Computed values

| Crystal | Space group | Case | Method | ¹³C Fermi contact term a [MHz] | Dipolar ¹³C hyperfine coupling constant T (A∥ = a_iso + 2T) [MHz] | Atomic spin population (Voronoi partitioning) [electrons] |
|---|---|---|---|---|---|---|
| 4H-SiC | P63mc | B on Si's site next to interstitial C, 4H polytype, charge 0, spin 1/2, on the hexagonal site of Si, about Cs symmetry, nucleus: C with 1 B at 1.58 Å and 3 Si at 1.86 to 1.95 Å, 2.49 Å from the atom with the most spin, mean of 2 alike | PBEsol on HSE06 geometries | 47.5 | 3.14 | 0.035 |